According to r2SCAN, WMgHoLiN₄ (#33) has a d_h of 44.2 pC/N, a lowest eigenvalue of the piezoelectric strain tensor d_3jk (field along polar axis 3) of -65.4 pC/N, a max. piezoelectric shear coefficient d_shear of 155.4 pC/N and a maximum thickness-shear mode (TSM) coupling k² of 60.8 %.